Calculated properties

## NiRu in No. 156
HSE12 results
density of electronic states g(E) within roughly 0.4 eV on either side of the Fermi level: 0.588 states/eV per atom

## CuSiO3 (copper metasilicate) in No. 51, Sb_Cu center, 1 in every 8 substituted
rVV10 results
remark: not the ground state
net spin magnetisation per cell: 6 Bohr magnetons
largest atomic spin magnetic moment: 0.650 Bohr magnetons

## Pb4SrSe2S3 in No. 71
PET-OMat-S (machine-learned potential) results
volume: 28.5 Å³ per atom

## Pd4Mn(110) surface in No. 87, 12.9 Å thick
HSE06 results
remark: not the ground state
E_vac − EF: 4.80 eV

## InPd7Sb2As2(100) surface in No. 12, 8.1 Å thick
HSE06 results
density of electronic states g(E) within roughly 0.2 eV on either side of the Fermi level: 0.269 states/eV per atom

## CuMoTi6 in No. 139
vdW-DF-cx results
density of electronic states g(E) within roughly 0.4 eV on either side of the Fermi level: 1.269 states/eV per atom

## Rh3Mn2Ge, (010) film, ca. 13 Å thick, in the ordered crystal's own setting, outermost Mn sites occupied by Cr
HSE06 results
magnetization M: 1.51 μB/atom

## Sc4RhPdGa2 in R-3m, W substituting for Sc (next to 4 Ga, 3 Pd and 1 Rh), 1 in 16
HSE06 results
energy of substitution: 2.55 eV

## InZn3Ag3 in No. 176, Zn_Ag (q = 0) center, 28-atom simulation cell
HISS results
remark: doubtful
density of electronic states g(E) within roughly 0.4 eV on either side of the Fermi level: 0.199 states/eV per atom

## Zn2Pt2La in No. 10, Ag_Zn center, 1 in every 12 substituted
r²SCAN+SOC results
density of electronic states g(E) within roughly 0.4 eV on either side of the Fermi level: 0.451 states/eV per atom

## In7GeN6As2 in Pmm2, far pair
r2SCAN results
remark: doubtful
defect–defect interaction energy (negative if attractive): 0.241 eV

## Fe5Mn in No. 191
PET-OMat-S (machine-learned potential) results
remark: doubtful: the cell and its end members may not have kept one structure
mixing enthalpy (reference states: Fe and Mn, both in space group P6/mmm): 3.520 meV atom⁻¹

## AgW7(100) surface in No. 65, 7.9 Å thick
r²SCAN+SOC results
remark: doubtful: it includes the strain energy of another functional's geometry
specific surface energy: 3.56 J m-2

## ordered Mg0.5Cd0.5Se0.25Te0.75 in No. 6
PBEsol results
θD^el: 172.8 K

## Ag2AuGaF6 in C2/m, neutral Ag interstitial, 30-atom cell
HSE06 results
calculated max. energy gap near EF: 1.656 eV
calculated occupied-unoccupied gap: 0.000 eV

## hexagonal tungsten trioxide in No. 191, Pt_W center, 16.7% Pt doping
CAM-B3LYP results
net spin magnetisation per cell: 2 Bohr magnetons

## MoI3 in Pmmn, neutral I vacancy (site 3 of 4), 32-atom cell
rVV10 results
net spin magnetisation per cell: 1 Bohr magnetons
largest atomic spin magnetic moment: 1.948 Bohr magnetons

## Nb3V3IrAu in R3
PBEsol results
B0: 223 GPa

## In7P2As4Sb in P1
PBEsol results
calculated occupied-unoccupied gap: 0.000 eV

## Pd2Zr in No. 139, V_Zr (q = 0) center, supercell of 27 atoms, under palladium-rich conditions
PBEsol results
E_form: 1.90 eV

## Co3MnHf2 in No. 166, Cu_Co center, 1 in every 12 substituted
HSE06 results
density of electronic states g(E) within roughly 0.4 eV on either side of the Fermi level: 0.440 states/eV per atom
spin polarization near EF: -4.66 %
net spin magnetisation per cell: 23.11 Bohr magnetons
largest atomic spin magnetic moment: 3.442 Bohr magnetons

## Pt2SnO6 in No. 12
rev-vdW-DF2 results
enthalpy of formation: -0.96 eV per atom

## LaIrAl in P-62m, Ga substituting for Al, 16.7% Ga
r2SCAN results
a: 7.146 Å
lattice constant c: 4.262 Å
average distance from the dopant site to its 6 nearest neighbors: 2.826 Å
relative change in mean atomic volume: 0.208 %

## In6P2As3Sb in No. 25
PET-OMAD-S (machine-learned potential) results
volume: 28.2 Å³ per atom